compound & system & theory & remark & distance from the N atom to its nearest neighbour, Mg (charge -2) [Å] \\
\hline
tetragonal MgF2 & N interstitial & DD-RSH-CAM & the guest may have taken a host atom's site; this charge state isn't settled & 1.96 \\